DFT results

gaseous OsCp2, name: bis(cyclopentadienyl)osmium
functional: ωB97M-V without VV10//ωB97X-D3(BJ)
dipole moment: 0.00 D
mean static electronic polarizability: 19.6 Å³

gaseous AsBr2
functional: PBE0-D3(BJ)
dipole moment: 1.23 D
HOMO energy: -6.53 eV
calculated HOMO-LUMO gap: 3.12 eV
zero-point energy: 4.2 kJ/mol
standard entropy at 298 K: 323 J/(mol K)
harmonic wavenumber of the strongest infrared band: 298 cm-1

gaseous OsF5, name: osmium pentafluoride
functional: ωB97M-V without VV10//ωB97X-D3(BJ)
dipole moment: 0.80 D

gaseous Ru(C6H6)2, name: bis(benzene)ruthenium
functional: ωB97M-V without VV10//ωB97X-D3(BJ)
dipole moment: 2.59 D

gaseous SiH2(OSiH3), name: dihydrido(siloxo)silicon
functional: ωB97M-V without VV10//ωB97X-D3(BJ)
dipole moment: 0.38 D

isolated neutral Y–Ag diatomic system, lowest electronic state found, positive if the Ag end is positive
functional: scalar-relativistic r²SCAN
dipole moment (1.3 Å apart): -6.30 D
dipole moment (1.4 Å apart): -5.94 D
dipole moment (1.5 Å apart): -3.83 D
dipole moment (1.6 Å apart): -3.80 D
dipole moment (1.8 Å apart): -1.50 D
dipole moment (2 Å apart): -1.32 D

gaseous SiHCl2OCH(CH3)2
functional: ωB97X-D3(BJ)
dipole moment: 1.74 D

an isolated pair of neutral V and Au atoms, lowest electronic state found, positive if the Au end is positive
functional: scalar-relativistic r²SCAN
dipole moment (1.3 Å apart): -0.22 D
dipole moment (1.4 Å apart): -1.27 D
dipole moment (1.5 Å apart): -1.04 D
dipole moment (1.6 Å apart): -0.55 D
dipole moment (1.8 Å apart): -0.71 D
dipole moment (2 Å apart): -1.23 D

gaseous CrCp2, name: bis(cyclopentadienyl)chromium
functional: ωB97M-V without VV10//ωB97X-D3(BJ)
dipole moment: 0.01 D

isolated neutral K–Cd diatomic system, lowest electronic state found, positive if the Cd end is positive
functional: scalar-relativistic r²SCAN
dipole moment (3.25 Å apart): -1.23 D
dipole moment (3.5 Å apart): -1.55 D

gaseous Ir(CO)3, name: tricarbonyliridium
functional: ωB97M-V without VV10//ωB97X-D3(BJ)
dipole moment: 0.40 D

gaseous Ta(SiF3)F4
functional: ωB97X-D3(BJ)
dipole moment: 2.06 D

gaseous In2(C2H6NO)2(Me)4 (C2H6NO has SMILES CN(C)[O-]), from the crystal with space group P21/c, 2 formula units per primitive cell, hypothetical packing copied from the Ga analogue
functional: rev-vdW-DF2
dipole moment: 0.00 D
lowest harmonic wavenumber: 14 cm-1
mean In-O bond length: 2.137 Å
mean In-C bond length: 2.171 Å
mean In-N bond length: 2.339 Å

gaseous BCl2(iPr-amd), iPr-amd: N,N'-diisopropylacetamidinato
functional: PBE0-D3(BJ)
dipole moment: 6.06 D
HOMO energy: -6.66 eV
calculated HOMO-LUMO gap: 6.10 eV
zero-point energy: 662.2 kJ/mol
standard entropy at 298 K: 536 J/(mol K)
harmonic wavenumber of the strongest infrared band: 1596 cm-1

gaseous RhCl(CO)
functional: ωB97X-D3(BJ)
dipole moment: 4.34 D

gaseous BiI
functional: PBE0-D3(BJ)
remark: spin-orbit coupling is treated only roughly
dipole moment: 2.26 D
HOMO energy: -6.08 eV
calculated HOMO-LUMO gap: 3.11 eV
zero-point energy: 1.1 kJ/mol
standard entropy at 298 K: 274 J/(mol K)
harmonic wavenumber of the strongest infrared band: 179 cm-1

gaseous Sc(tBu)3
functional: PBE0-D3(BJ)
dipole moment: 0.00 D
HOMO energy: -5.14 eV
calculated HOMO-LUMO gap: 4.42 eV
zero-point energy: 933.3 kJ/mol
standard entropy at 298 K: 592 J/(mol K)
harmonic wavenumber of the strongest infrared band: 2974 cm-1

isolated neutral Br–Tl diatomic system, lowest electronic state found, positive if the Tl end is positive
functional: scalar-relativistic r²SCAN
dipole moment (1.4 Å apart): -2.15 D
dipole moment (1.5 Å apart): -2.06 D
dipole moment (1.6 Å apart): -1.85 D
dipole moment (1.8 Å apart): -1.09 D
dipole moment (2 Å apart): 0.03 D
dipole moment (2.2 Å apart): 1.37 D

gaseous GaH3, name: gallium trihydride
functional: ωB97M-V without VV10//ωB97X-D3(BJ)
dipole moment: 0.01 D

gaseous CCl3I, name: trichloroiodomethane
functional: ωB97M-V without VV10//ωB97X-D3(BJ)
dipole moment: 0.47 D

gaseous Ge(NiPr2)4
functional: PBE0-D3(BJ)
dipole moment: 0.31 D
HOMO energy: -5.63 eV
calculated HOMO-LUMO gap: 5.37 eV
zero-point energy: 2062.5 kJ/mol
standard entropy at 298 K: 915 J/(mol K)
harmonic wavenumber of the strongest infrared band: 1260 cm-1

gaseous ZrHCl2, name: dichlorohydridozirconium
functional: ωB97M-V without VV10//ωB97X-D3(BJ)
dipole moment: 0.19 D

isolated neutral Ca–Os diatomic system, lowest electronic state found, positive if the Os end is positive
functional: scalar-relativistic r²SCAN
dipole moment (2.2 Å apart): -6.51 D

gaseous PMe2(SMe), name: (methanethiolato)dimethylphosphine
functional: ωB97M-V without VV10//ωB97X-D3(BJ)
dipole moment: 0.67 D

isolated neutral F–Ta diatomic system, lowest electronic state found, positive if the Ta end is positive
functional: scalar-relativistic r²SCAN
dipole moment (1.1 Å apart): -2.77 D
dipole moment (1.2 Å apart): -1.91 D
dipole moment (1.3 Å apart): -1.20 D
dipole moment (1.4 Å apart): -0.60 D
dipole moment (1.5 Å apart): -0.06 D

gaseous cyclo[OSiH2OSiH2OSiH2OSiH2]
functional: ωB97X-D3(BJ)
dipole moment: 0.00 D

gaseous SiHCl2OOH
functional: ωB97X-D3(BJ)
dipole moment: 1.23 D

gaseous ZrF4(OMe2)
functional: PBE0-D3(BJ)
dipole moment: 5.19 D
HOMO energy: -9.21 eV
calculated HOMO-LUMO gap: 8.59 eV
zero-point energy: 237.5 kJ/mol
standard entropy at 298 K: 446 J/(mol K)
harmonic wavenumber of the strongest infrared band: 648 cm-1

isolated neutral Mg–Rh diatomic system, lowest electronic state found, positive if the Rh end is positive
functional: scalar-relativistic r²SCAN
dipole moment (0.2 Å apart): -0.27 D
dipole moment (0.25 Å apart): -0.90 D
dipole moment (0.3 Å apart): -1.44 D
dipole moment (0.35 Å apart): -1.96 D
dipole moment (0.4 Å apart): -0.71 D
dipole moment (0.45 Å apart): 1.42 D

gaseous MoCl5(NCMe), NCMe: acetonitrile
functional: PBE0-D3(BJ)
dipole moment: 8.17 D
HOMO energy: -7.10 eV
calculated HOMO-LUMO gap: 2.47 eV
zero-point energy: 141.8 kJ/mol
standard entropy at 298 K: 494 J/(mol K)
harmonic wavenumber of the strongest infrared band: 379 cm-1

gaseous FeCl2
functional: PBE0-D3(BJ)
dipole moment: 0.00 D
HOMO energy: -8.35 eV
calculated HOMO-LUMO gap: 4.69 eV
zero-point energy: 6.1 kJ/mol
standard entropy at 298 K: 290 J/(mol K)
harmonic wavenumber of the strongest infrared band: 505 cm-1

gaseous Pt(PF3)4
functional: PBE0-D3(BJ)
dipole moment: 0.00 D
HOMO energy: -8.06 eV
calculated HOMO-LUMO gap: 7.44 eV
zero-point energy: 111.4 kJ/mol
standard entropy at 298 K: 620 J/(mol K)
harmonic wavenumber of the strongest infrared band: 911 cm-1